DFT results

Compound  Space group  Case  Method  Remark  Result
PdSnSe<sub>3</sub>  C2/m, monoclinic  Ga<sub>Pd</sub> defect, sublattice concentration 1/6  LDA  -  calculated widest gap near the Fermi level 0.334 eV; calculated gap between filled and empty levels 0.000 eV
ZrTa<sub>3</sub>C<sub>4</sub>  Pmmm, orthorhombic  V<sub>Ta</sub> (q = 0) defect (site 1 of 2), 32-site supercell  PBEsol  doubtful  density of states within about 0.4 eV of the Fermi level 0.262 states/eV per atom
Na<sub>2</sub>Te<sub>3</sub>Mo<sub>3</sub>O<sub>16</sub>  C2, monoclinic  Na<sub>i</sub> (q = 0) defect, 24-site supercell  MN15  -  calculated gap between filled and empty levels 3.530 eV; net spin moment of the cell 1 μB; largest spin moment on one atom 0.733 μB
ScTl<sub>5</sub>S<sub>4</sub>  C2/m, monoclinic  freestanding sheet, 1 ML  HSE06  doubtful: it includes the strain energy of another functional's geometry  formation energy -0.8 eV/atom
hexagonal TbH<sub>3</sub>O<sub>3</sub>(0001) surface  -  8.8 Å thick layer  r2SCAN  -  magnetic moment 0.9 μB/atom
Ca2Ag2SeTeF2  P4mm  -  HSE06  -  volume 20 Å³/atom
RbLiSe  P4/nmm, tetragonal  Li<sub>Se</sub> (q = 0) defect, 24-atom supercell, referenced to the pure elements  PBEsol+D3(BJ)  doubtful: it includes the strain energy of another functional's geometry  formation energy 5.4 eV
BaYIn2  P4/mmm  neutral Y-on-In antisite, 32-atom cell, from the pure elements  r2SCAN  -  formation energy 1.6 eV
RuPb8  P-62m  -  rev-vdW-DF2  -  calculated band gap 0.0 eV
Co<sub>3</sub>Ni<sub>2</sub>Si<sub>10</sub>  I4/mmm, tetragonal  Zn<sub>Si</sub> defect (site 1 of 3), x_Zn = 10%  HSE06  -  density of states within about 0.4 eV of the Fermi level 0.265 states/eV per atom
Co<sub>2</sub>CuAl<sub>3</sub>(110) surface  P4/mmm, tetragonal  4.0 Å thick layer  r2SCAN  -  magnetic moment 0.4 μB/atom
Ti3IrCo2  P4/mmm  Pt substituting for Co, 1 in 8  PBEsol+DMFT  -  largest lasting moment of a d shell in the paramagnet 0.497 μB; largest instantaneous moment of a d shell 1.626 μB